First-principles data

| Compound | Symmetry | Case | Theory | Remark | Result |
|---|---|---|---|---|---|
| Ba₁₆TiOsW₆O₄₀(11-2) surface | P1, No. 1 | - | r²SCAN | may be polar | surface energy 0.6 J/m² |
| CoTe₃(100) surface | P2₁/c, No. 14 | slab: large | BEEF-vdW, on RPBE's structures | - | adsorption energy of H by BEEF-vdW 0.57 eV; adsorption energy of S by BEEF-vdW 0.23 eV; adsorption energy of H less that of S by BEEF-vdW 0.34 eV |
| Sr₃B₂N₄ | Pm-3m, No. 221 | - | HSE06 | - | calculated band gap 3.1 eV |
| Ba₂BiInO₆ | Fm-3m, No. 225 | - | HSE06 | - | calculated least direct gap 0.88 eV; calculated band gap with spin-orbit coupling 0.90 eV |
| Ru3ZnAl5 | Fdd2 | - | r²SCAN | - | magnetic moment 0.0 μB per atom |
| Be2TeSe | I-42d | - | r2SCAN+rVV10 | - | density 4.75 g/cm³; energy above competing phases 27 meV/atom; cohesive energy 3.92 eV/atom |
| CdAl₁₂Sn₅O₂₄ | Pm, No. 6 | - | r2SCANh | - | formation energy -2.7 eV per atom |
| MgAl₂SiP₄(010) surface | Pmn2₁, No. 31 | against: water | band alignment (HSE06, as a correction to r2SCAN+rVV10) | - | limiting margin for splitting neutral water by HSE06 at the most stable face 0.47 eV |
| Cu₂Al₂Ge | P-3m1, No. 164 | - | r²SCAN | - | magnetic moment 0.0 μB per atom |
| Sn2O3 | Pca21 | - | r2SCAN+rVV10 | - | formation energy -1.7 eV per atom |
| MnNi | P21/m | - | r²SCAN | - | formation energy -0.3 eV per atom |
| Ti₈Ru₁₃Ge₇ | P4/nmm, No. 129 | neutral Ti vacancy | r²SCAN | - | change of the net moment by a vacancy 3.42 μB |